DFT results

Task: estimate the r²SCAN+rVV10 result for PbSn4Te5 in I4/mmm (remark: doubtful: it includes the strain energy of another functional's geometry).
Answer: ΔE_f -0.3 eV atom⁻¹

Task: estimate the RPBE result for Mg2HfGeO6 in R3 (remark: doubtful: it includes the strain energy of another functional's geometry).
Answer: ΔE_f -2.4 eV atom⁻¹